Simulation summary

compound  symmetry  system  method  remark  result  expt.
Ti5IrGa2  I4/mmm, No. 139  -  r²SCAN  -  volume 15.5 Å³ per atom  -
PdPt3Ni6  Pm, No. 6  -  MS1  -  net moment 0.68 μB per atom  -
Rb2LiTiCl6  P-3m1, No. 164  -  MACE-MPA-0 (machine-learned potential)  without LO-TO splitting  top optical phonon 357 cm⁻¹  -
TiAlN (100)  I-4m2, No. 119  4.2-Å-thick slab  rMS-RPBEl  -  density of states within about 0.2 eV of the Fermi level 0.750 states/eV per atom  -
Cr2TiTa2C5  R3m, No. 160  manganese incorporated on the titanium sublattice (MnTi), site fraction 1/4  SevenNet-l3i5 (machine-learned potential)  not the ground state  substitution energy 2.75 eV  -
ordered ZnIn0.5Al1.5O4  P1, No. 1  titanium incorporated on the aluminum sublattice (TiAl) (site 3 of 3), site fraction 1/6  PBEsol  doubtful  net spin moment of the cell 0.489 μB; largest spin moment on one atom 0.383 μB  -
NiS2  P21/c, No. 14  -  HSE06  -  theoretical band gap 1.39 eV  NiS2 (vaesite, Pa-3): band gap = 0.27 eV (300 K, approximate value)
USb (001)  Fm-3m, No. 225  18.3-Å-thick slab  r²SCAN  doubtful: the cell isn't fully relaxed  surface energy 0.81 J/m²  -
VSe2H  -  neutral H vacancy in a sheet, 48-atom cell  r²SCAN  -  net spin moment of the cell 1 μB; largest spin moment on one atom 0.335 μB  -
Ru5Co2 (11-20)  R-3m, No. 166  4.0-Å-thick slab  PBEsol  -  work function 4.47 eV  -
Ir4Ag2Rh  Cmcm, No. 63  -  rev-vdW-DF2  -  density of states within about 0.4 eV of the Fermi level 1.067 states/eV per atom  -
La3IrPt  C2/m, No. 12  -  MACE-MPA-0 (machine-learned potential)  -  shear modulus (Hill average) 16.92 GPa; Young's modulus (Hill average) 45.94 GPa; Poisson's ratio (Hill average) 0.358; longitudinal speed of sound in a polycrystal 2.995 km/s; transverse speed of sound in a polycrystal 1.409 km/s; elastic Debye temperature 149.8 K  -